Q: What does r2SCAN molecular dynamics give for the recoil ejection of F from the surface of Si0.5Ge0.5(100)-2×1:H (one per dimer atom) after H→F exchange at 6.5 per nm² (outermost F atom with 1 F-Si bond to the surface, recoil along the outward surface normal, 1.22 nm² cell, 0 K) (remark: not checked against measurements; may be off, as the trajectory didn't conserve energy well; from the kinematics of one elastic head-on hit from behind, so not a sputtering threshold)?
A: The minimum He ion energy to give the threshold recoil is 8.17 eV, the minimum Ne ion energy to give the threshold recoil is 4.70 eV, the minimum Ar ion energy to give the threshold recoil is 5.37 eV, the minimum Kr ion energy to give the threshold recoil is 7.79 eV, the minimum Xe ion energy to give the threshold recoil is 10.6 eV and the minimum electron energy to give the threshold recoil is 39.2 keV.

Q: What does r2SCAN molecular dynamics give for the recoil ejection of Hf from the surface of clean m-HfO2(-111) (kick 50° from the outward normal at a random open azimuth to the Hf atom with 6 Hf-O bonds to the surface, 0.91 Å below the highest atom, 1.31 nm² cell at 0 K) (remark: not checked against measurements; may be off, as the trajectory didn't conserve energy well; it probably has to squeeze past another atom; from the kinematics of one elastic head-on hit from behind, so not a sputtering threshold)?
A: The minimum He ion energy to give the threshold recoil is 430 eV, the minimum Ne ion energy to give the threshold recoil is 101 eV, the minimum Ar ion energy to give the threshold recoil is 61.8 eV, the minimum Kr ion energy to give the threshold recoil is 42.5 eV, the minimum Xe ion energy to give the threshold recoil is 37.8 eV and the minimum electron energy to give the threshold recoil is 1310 keV.

Q: What does r2SCAN molecular dynamics give for the recoil ejection of Zn from the surface of fluorinated wurtzite ZnO(0001), with 5.6 bridging F per nm² (out-of-plane outward kick to Zn, surface bonds 3 Zn-O and 2 Zn-F, 1.10 Å below the highest atom, 1.08 nm² cell, T 0 K) (remark: not checked against measurements; may be off, as the trajectory didn't conserve energy well; it passes close to another atom; from the kinematics of one elastic head-on hit from behind, so not a sputtering threshold)?
A: The minimum He ion energy to give the threshold recoil is 26.1 eV, the minimum Ne ion energy to give the threshold recoil is 7.88 eV, the minimum Ar ion energy to give the threshold recoil is 6.03 eV, the minimum Kr ion energy to give the threshold recoil is 5.77 eV, the minimum Xe ion energy to give the threshold recoil is 6.40 eV and the minimum electron energy to give the threshold recoil is 148 keV.